HfNb₂C₃ (P3̄m1)
functional: r2SCAN meta-GGA
surface energy of the lowest termination of the easiest face: 1.66 J/m²
work function of the lowest termination of the easiest face: 3.49 eV

BaNb₇O₉ (P4/mmm)
functional: r2SCAN meta-GGA
surface energy of the lowest termination of the easiest face: 0.87 J/m²
work function of the lowest termination of the easiest face: 3.01 eV